First-principles data

Calculations on NaLi$_3$TiSe$_4$ (P$\bar{4}$3m, #215) with PBE yield a volume of 26.5 Å³/atom.
Calculations on a neutral oxygen vacancy defect (site 5 of 5) in BaTiO$_3$ (C222$_1$, #20) (supercell size: 30 atoms) with r2SCAN yield a net spin moment of the cell of 1.979 μB and a largest spin moment on one atom of 0.327 μB.
Calculations on Zr substituting for Hf in 1T-HfS2 (P-3m1) (1 in 9) with PET-MAD-S 1.6+D3(BJ) (machine-learned potential) yield a substitution energy of 0.02 eV.
Calculations on the (0 1 0) surface plane of marcasite FeTe$_2$ (Pnnm, #58) (12.3 Å thick layer) with PET-MAD-S 1.6 (machine-learned potential) yield a surface energy of 0.82 J/m2.